Simulation summary

compound & space group & system & functional & remark & result \\
\hline
reaction Al(acac)I2* → AlI2* + acac* on Al/Cu-terminated η2-CuAl(001) (axes b < c < a) & - & acac: acetylacetonate & RPBE//rev-vdW-DF2 & - & activation barrier relative to the adsorbed reactant 0.31 eV; transition-state energy referenced to the vapor-phase reactant -0.09 eV \\
the reaction CoH(PF3)4* → CoH(PF3)3* + PF3* on Co(0001) & - & - & RPBE//rev-vdW-DF2 & it probably has a faster way to split; the saddle is mainly another motion than the bond's breaking; the reactant is unbound in this method, so this means little & activation barrier relative to the adsorbed reactant 1.01 eV \\
amorphous gallium-zinc oxide (5:1 Ga:Zn) & - & O atom (bonded to 2 Ga and 1 Zn; 2.76 Å from the defect) at an O vacancy with one H 2.0 Å away (charge -1; as H on metal; the missing O was bonded to 3 Ga; the metals nearest to the vacant site are Ga at 1.2 Å, Ga at 1.5 Å, Ga at 2.9 Å, Ga at 3.3 Å and Ga at 3.5 Å) & r²SCAN & not checked against measurements; a learned potential made the glass; metals trap two of the electrons; includes a lasting rearrangement of the glass; without the cell's charged background, about 0.2 eV higher per unit of positive charge; with the core hole its sign may differ & initial-state O 1s core-level binding energy shift relative to the O average in the defect-free film -0.51 eV; initial-state O 1s core-level shift (CLS) from the same atom's binding energy in the pristine structure -0.12 eV \\
single Cu atom adsorbed on monolayer 1T-ZrS2 & - & - & r²SCAN+rVV10 & may depend on the cell and k-mesh & shortest adatom–S bond length at the global-minimum site 2.20 Å; elevation above the unadsorbed surface's outermost atom at the energetically lowest site 0.47 Å; Bader charge q in the most favorable site 0.49 e; magnitude of the adatom's Hirshfeld magnetic moment (spin only) at the lowest-energy site 0.00 μB \\
H3O⁺-mediated Si–N hydrolysis in the SiN_x cluster model Si(NH2)3-NH2 in aqueous acid & - & +1 explicit H2O, [etchant] = 1 M, associative route & ωB97M-V/SMD//B3LYP-D4 & this method missed its lab check; with so few waters the separated reactants lie too high, so the etchant seems too reactive & relative free energy of the product complex (PC) at 25 °C, with the sum of the isolated reactants set to zero -161.2 kJ/mol \\
aqueous conversion of [Cr(C2H6NO)(H2O)4]²⁺ (octahedral, quartet, ligand bound by 1 alcohol O and 1 amine N) to [Cr(C2H7NO)(OH)(H2O)4]²⁺ (octahedral, quartet, ligand bound by 1 alcohol O, protonated at amine N) & - & balanced by liquid water; ligand, in any protonation state: ethanolamine & PBE0-D3(BJ)/SMD//B3LYP-D4 with no outer waters & not checked against measurements & standard free energy change ΔG° at 25 °C 10.5 kJ/mol \\
amorphous InGaZnO_x (In/Ga/Zn molar ratio 2/1/3) & - & In atom (with a share of the trapped electrons; neighbours O at 2.21, 2.22, 2.23, 2.27 and 2.46 Å; nearest metal Ga at 3.02 Å; 5.73 Å from the defect) at an O vacancy holding one H (charge -1; as H on metal; the missing O was bonded to 2 In and 2 Zn; nearest metals Zn at 1.8 Å, Zn at 1.9 Å, In at 2.4 Å, In at 3.1 Å and Zn at 3.5 Å) & r²SCAN ΔSCF & not checked against measurements; a learned potential made the glass; the structure isn't a minimum in HSE06; it may ionize in a larger cell; metals trap two of the electrons, and in HSE06 such forms are almost never as stable as charge +1; without the cell's charged background, about 0.2 eV higher per unit of positive charge & In 3d core-level binding energy shift relative to the In average in the defect-free film -0.46 eV \\
α-cristobalite SiO2(101) with 4.9 single Si-OH groups per nm² & - & reaction O-Ni(dmamp)* + H2O → O-Ni(OH)* + Hdmamp (co-reactant's ligand exchange; following O-H* + Ni(dmamp)2 → O-Ni(dmamp)* + Hdmamp; the grafted Ni is bonded to one O and one OH of the surface; dmamp = 1-dimethylamino-2-methyl-2-propoxo), surface cell area 1.63 nm² & rev-vdW-DF2//r²SCAN+rVV10 & r2SCAN+rVV10 missed its lab check on barriers; a lower path may exist; a spin crossing wasn't calculated; its electronic state is in doubt; the reference surface isn't in its lowest form; the reference surface relaxed to a lower form & apparent barrier referenced to separated reactants -0.11 eV \\
IrSi & Pnma & MnP prototype, b < a < c setting, [010] tensile loading, other stresses relaxed to zero & r²SCAN & past the first instability in r2SCAN & d(Ir–Si) of the most stretched bond at tensile strain ε = 30% 2.860 Å \\
missing arsenic atom near the interface of In0.5Al0.5As coherently grown on In0.5Ga0.5As(001) & - & in the In0.5Al0.5As, 8.1 Å away from interface 2, site bonded to 2 aluminum and 2 indium atoms & r²SCAN & one site in one model; one charge is only metastable; the defect moves or rebonds away from this site; not converged with the cell's size; the same calculation in HSE06 missed its lab check & Fermi level position above the In0.5Ga0.5As VBM where the stable charge state changes between -1 and -3 0.95 eV \\
Aurivillius-phase SrBi2Ta2O9 & Cmc21 & P on O's site, on the 8b site with 1 Ta neighbours at a mean 1.89 Å & r²SCAN & - & shortest P–O separation, defect charge +7 1.53 Å; distance of the P atom from the lattice site, charge +7 1.60 Å; shortest P–Ta separation, defect charge -1 2.39 Å; distance of the P atom from the lattice site, charge -1 0.59 Å \\
wurtzite AlN & P63mc & complex of a Li-on-Al substitution and an Y-on-Al substitution, charge state -2 & r²SCAN & - & Bader effective charge of an individual Al atom at a distance of 3.6 Å from the defect center 2.39 e; mean Bader charge on 2 Al atoms at 4.0 Å from the defect centre 2.40 e; mean Bader charge on 2 Al atoms at 4.2 Å from the defect centre 2.39 e \\
the reaction Mo(N(CH3)2)4* + H* → Mo(N(CH3)2)3* + HN(CH3)2* on Si-terminated tetragonal MoSi2(112) precovered with 4.8 H per nm² & - & 1.65 nm² cell & harmonic transition-state theory on optB88-vdW//rev-vdW-DF2 & the same calculation in rev-vdW-DF2 missed its lab check on clean surfaces' barriers; the barrier may be too low, as DFT didn't follow the whole path; DFT didn't follow the whole path; may be too fast, as any rise to the separated fragments isn't counted & log10 of the forward rate constant in site⁻¹ s⁻¹ at 200 °C and unit coverages -2.8; log10 of the forward rate constant in site⁻¹ s⁻¹ at 300 °C and unit coverages 0.0; log10 of the forward rate constant in site⁻¹ s⁻¹ at 400 °C and unit coverages 1.9 \\
hydroxylated monoclinic HfO2(-111) surface with terminal and bridging OH densities of 2.3 and 2.3 nm⁻², respectively & - & reaction O-H* + O-Zr(OH)3* → (O)2Zr(OH)2* + H2O (condensation; following O-H* + ZrCl4 → O-ZrCl3* + HCl and then O-ZrCl3* + H2O → O-ZrCl2(OH)* + HCl and then O-ZrCl2(OH)* + H2O → O-ZrCl(OH)2* + HCl and then O-ZrCl(OH)2* + H2O → O-Zr(OH)3* + HCl; the grafted Zr is bonded to two O and one OH of the surface), surface cell area 1.31 nm² & r²SCAN+rVV10 & - & QTAIM (Bader) charge of the reacting H atom at the transition state 0.63 e; QTAIM (Bader) charge of the reacting Zr atom at the transition state 2.60 e \\
gas-phase ligand exchange Ti(N(CH3)2)2Cl2 + BH3 → TiH(N(CH3)2)2Cl + BH2Cl & - & - & ωB97X-D3(BJ) & - & 298 K reaction entropy at 1 bar 16.1 J/(mol K); ΔZPE_rxn -0.4 kJ/mol \\
zircon-type ZrSiO4 & - & Pd_i diffusion, path: the lowest for long-range travel along one line, charge 0 & r²SCAN & a rival form or path lies close; not checked against measurements & lowest principal value of the elastic dipole difference, saddle point minus orientation-averaged ground state (positive = expansive) -2.5 eV; intermediate principal component of the activation elastic dipole, saddle point minus orientation-averaged ground state (positive if it expands the crystal) -0.8 eV; ΔP_max, largest principal elastic dipole of the transition state after subtracting the orientation-averaged ground-state dipole (positive for dilatation of the crystal) 2.2 eV \\
MoO2Br2* → MoO2Br* + Br* on Mo(321) already carrying 10.8 × 10¹⁴ H adatoms/cm² & - & 1.11 nm² surface supercell & r²SCAN+rVV10//rev-vdW-DF2 & the same calculation in rev-vdW-DF2 missed its lab check on clean surfaces' barriers; it may split as it lands; a ligand has nearly left the adsorbed molecule; the layer rearranges into a higher form than its reference, and a lower one may exist & activation barrier relative to the adsorbed reactant 0.19 eV \\
monoclinic ZrO2 (P21/c) alloyed with Ca and Nb at 6.25% and 12.5% of the metal sites, respectively & - & fully relaxed Zr26Nb4Ca2O64 supercell, one special quasi-random structure & HSE06 & not checked against measurements & orientationally averaged ε∞ 4.58 \\
hydroxylated bixbyite In2O3(111) (3.4 bridging OH nm⁻²) & - & reaction O-H* + O-InMe(dmp)* → (O)2In(dmp)* + CH4 (later ligand exchange; following O-H* + InMe2(dmp) → O-InMe(dmp)* + CH4; the grafted In is bonded to one O and one OH of the surface; dmp = 3-dimethylaminopropyl), surface cell area 1.78 nm² & r²SCAN+rVV10 & not checked against measurements & overall reaction energy to separated products, best site found 0.49 eV \\
zinc-blende GaP & F-43m & N on P's site next to a vacancy of P, charge +3, Cs symmetry & HSE06 at r²SCAN's lattice & - & smallest bond length r(N–Ga) at the defect centre (64-site cell, one-point Brillouin-zone sampling) 1.944 Å \\
B impurity at the hcp Ru (20-21)[1-210] symmetric tilt GB & - & solute coverage 1.39 atoms/nm² & r²SCAN & this method missed its lab check & strongest-binding-site segregation energy, relative to the most stable site in bulk Ru (negative if bound) -1.56 eV \\
Cd-substituted wurtzite ZnO (8.33% cation-site substitution) & - & (0001) layer, +2% biaxial strain, one quasi-random Zn44Cd4O48 structure, lowest polarization-inversion path found with no constraint on the path, 48 formula units & PBEsol & not checked against measurements & polarization reversal barrier 49.5 meV per formula unit \\
fluorinated anatase TiO2 (101) slab with 10.3 F atoms per square nanometre & - & reaction Ti* + 4 F* + 2 H2(g) → Ti vacancy + TiH2F2(g) + 2 HF(g) at a top Ti atom (originally bonded to 4 O and 2 F), surface unit cell of 1.16 nm² & RPBE//r²SCAN+rVV10 & r2SCAN+rVV10 missed its lab check on which materials etch & overall reaction energy, normalized per atom removed 5.22 eV \\
Si(111), with one H on each top Si atom & - & etch step (*Si)SiBr3 + HBr(g) → *SiH + SiBr4(g) (HBr breaking the last Si-Si back bond), 1.15 nm² cell & RPBE//r²SCAN+rVV10 & not checked against measurements & binding energy of the reactant to the surface (negative if bound) 0.07 eV; ΔE_rxn with reactants and products at infinite separation -1.00 eV \\